Calculated properties

We ran PBE+D4 on ordered AlSe0.5S0.5 (R3m) (+2.4% isotropic strain within the (0001) plane) and found that its mean atomic volume is 23.5 Å³/atom.

We ran PBE+D3(BJ) on 1T-SnSSe and found that its Voigt–Reuss–Hill shear modulus is 21.63 GPa, its Young's modulus (Voigt–Reuss–Hill average) is 53.95 GPa, its elastic stiffness c11 is 114.5 GPa, its elastic stiffness c12 is 30.95 GPa and its elastic stiffness c13 is 15.86 GPa.